Computed values

1. NiRh3La2 (space group R-3m): HSE06 incompressibility 138 GPa
2. Cu3Sc2Ca (space group P4/mmm): HSE06 calculated bandgap energy 0.00 eV
3. AsSb3Se4Te2 (space group R3m): HSE06 electron effective mass 0.11 m₀
4. HgAg2GeTe4 (space group I-4), (001) in-plane biaxial strain of +0.75%: LDA E_strained − E_unstrained 0.404 meV atom⁻¹, mean biaxial stress (tension positive) 0.300 GPa